Simulation summary

r2SCAN predicts that Al2Pt2Ba (space group No. 139) has a ρ(300 K) of 15.1 μΩ cm.
HSE06 predicts that Cu2MgCa3 (space group No. 123) (+1% equibiaxial strain in (100)) has a calculated electronic band gap of 0.00 eV.
rev-vdW-DF2 gives SnGe2N4 (space group No. 74) a m_e* of 0.15 mₑ.
HSE06 gives Nb4Co3Ir (space group I4/mmm) (remark: without LO-TO splitting) a highest Γ-point phonon frequency of 274 cm-1.
LDA predicts that CdCu2GeS2Te2 (space group No. 5) has a formation enthalpy of -0.27 eV/atom.
r²SCAN+rVV10 gives Cu4Ru (space group No. 166) a calculated electronic band gap of 0.00 eV.
OFR2 predicts that Al3B2P3As2 (space group No. 160) (-0.75% equibiaxial strain in (0001)) has a mean atomic volume of 17.5 Å³/atom.
PBEsol predicts that Sn3Mg8Ge (space group No. 221) has a modulus of rigidity (Hill average) of 29.08 GPa, a Hill-averaged Young's modulus of 71.93 GPa, a largest normal-mode wavenumber at the simulation cell's Brillouin-zone center of 293.2 cm-1, an E_mix (ref. Mg2Ge and Mg2Sn, both Fm-3m) of 11.07 meV/atom, a ν_H of 0.237 and a polycrystalline longitudinal elastic wave velocity v_l of 4.891 km s⁻¹.
HSE06+D3(BJ) gives GaHgF4 (space group No. 2) (remark: doubtful) a m_e* of 0.64 mₑ.
r2SCAN predicts that cuprite Cu2O has an a-axis lattice constant of 4.258 Å, a mass per unit volume of 6.157 g/cm^3, an average nearest-neighbor distance of 1.844 Å, a shortest Cu–neighbor distance in the first coordination shell of 1.844 Å and a longest Cu bond length in the first coordination shell of 1.844 Å. Experiment gives it a = 4.263 Å and a density of 6 g/cm³ (cubic, 298 K).
GW (G0W0@PBEsol) gives PbCa2SrTe4 (space group No. 10) a calculated electronic band gap of 2.69 eV.
evGW0@r²SCAN gives CaSrCs2Br6 (space group No. 225) a calculated minimum direct band gap of 7.093 eV.